Simulation summary

Crystal & Space group & System & Theory & Cubic anharmonicity of the forces at classical thermal amplitudes as a percentage of the harmonic term & 100 × τ$_{4ph}$⁻¹/τ$_{total}$⁻¹ for heat-carrying modes & Percentage contribution of tunneling to thermal conductivity \\
\hline
cubic Ca$_{2}$AuAs & Fm$\bar{3}$m & at 300 K & r²SCAN & 24 & 14 & 13 \\